First-principles data

orthorhombic zinc silicon nitride, (010) facet, 9.5-Å-thick slab / PBE+D3(BJ) / ionization energy: 6.02 eV
VFe intermetallic (Pm-3m), (110) facet, 8.0-Å-thick slab / r2SCAN+rVV10 (remark: doubtful: it includes the strain energy of another functional's geometry) / surface energy: 2.86 J/m^2
lithium lanthanum iron oxide LiLa2FeO6 (R-3) / PBEsol / maximum local spin moment: 2.191 μB
quartz (silica) (P3_121), (0001) facet, 9.1-Å-thick slab / LDA / CBM depth below vacuum: 4.99 eV [experimental value: SiO2 (amorphous): electron affinity = 0.9 eV (298 K)]
indium gallium nitride In3Ga2N5 (Cm), zirconium replacing indium (site 1 of 3), 1/9 substitution / PBEsol / unit-cell edge length a: 11.31 Å / length of lattice vector b: 3.374 Å / unit cell dimension c: 8.326 Å / ⟨d_NN⟩ (dopant site, 4-fold coordination): 2.072 Å / relative change in mean atomic volume: 0.659 %
HfMo (Cmmm), (010) surface, 14.7 Å film / optB86b-vdW (remark: doubtful: it includes the strain energy of another functional's geometry) / surface energy: 1.91 J/m^2
indium aluminum nitride InAl5N6 (Cm), gallium replacing aluminum (site 4 of 5), 1/10 substitution / PBEsol / unit-cell edge length a: 16.61 Å / length of lattice vector b: 3.174 Å / unit cell dimension c: 5.138 Å / ⟨d_NN⟩ (dopant site, 4-fold coordination): 1.978 Å / relative change in mean atomic volume: 0.660 %
AuNiSb2 (P-3m1) / PET-OMat-S (machine-learned potential) / B_0: 92 GPa
WRuN (P4/nmm) / PET-OMAD-S (machine-learned potential) / C44: 67.53 GPa / ν_H: 0.321
WSeTe (P-3m1), isolated sheet, 1 ML / HSE06@PBE / computed band gap: 1.93 eV
SnGe3S4 (Pm), neutral S vacancy (site 2 of 4), 32-atom cell, from the pure elements / LDA (remark: doubtful: it includes the strain energy of another functional's geometry) / defect formation energy: 2.71 eV
Ge3Si3N8 (Imm2), neutral vacancy on the nitrogen sublattice (site 3 of 4), 28 atoms per supercell / PBE / avg. 1NN radial relaxation around the defect (+ outward, − inward): 0.008 Å / largest displacement magnitude among host-lattice atoms: 0.164 Å
WCu5 (P6322), (10-10) surface, 11.6 Å film / SCAN / N(E) within ~0.2 eV of E_F: 0.692 states/eV per atom
SnGeO4 (Cmmm), (010) facet, 13.1-Å-thick slab / HSE06@PBE / ionization energy: 8.80 eV
W2Se3Te (C2/m) / rev-vdW-DF2 / unit-cell edge length a: 27.40 Å / length of lattice vector b: 3.361 Å / unit cell dimension c: 5.806 Å / ρ_calc: 9.276 g/cc / ⟨d_NN⟩: 2.576 Å / ∠(a, c) of the conventional cell: 101.3 °
hafnium vanadium nitride HfVN2 (P-6m2), (11-20) facet, 5.9-Å-thick slab / PBE / work function φ: 3.74 eV
Ni4MnCu3 (I4/mmm), Pd substituting for Cu (next to 4 Cu and 8 Ni), 16.7% Pd / PBE / unit-cell edge length a: 5.166 Å / unit cell dimension c: 7.080 Å / ⟨d_NN⟩ (dopant site, 12-fold coordination): 2.580 Å / relative change in mean atomic volume: 2.453 %
Ti2TaNbV2N6 (C2) / rVV10 (remark: doubtful: it includes the strain energy of another functional's geometry) / ΔE_f: -1.26 eV atom⁻¹
Ge2PBr (Pmn21), sheet, 2 layers / rev-vdW-DF2 / ionization energy: 5.67 eV
lithium tantalum niobium oxide Li2TaNbO6 (R-3) / SevenNet-0 (machine-learned potential) / B_0: 126 GPa
BeGeP2 (I-42d), Al substituting for Be, 1 in 8 / revPBE (remark: doubtful: it includes the strain energy of another functional's geometry) / substitution energy E_sub: 0.64 eV
rutile ruthenium dioxide, (100) facet, 4.5-Å-thick slab / PBE / work function φ: 5.41 eV [experimental value: RuO2 (P42/mnm): work function = 5 eV (approximate, electrode)]
Y2H6P3F3 (P321), neutral vacancy on the hydrogen sublattice, 42 atoms per supercell / PBEsol / total spin moment per cell: 1 μB / maximum local spin moment: 0.641 μB
Al8As2PN5 (P1), close pair / SCAN (remark: doubtful: it includes the strain energy of another functional's geometry) / pair association energy (negative favors association): -0.091 eV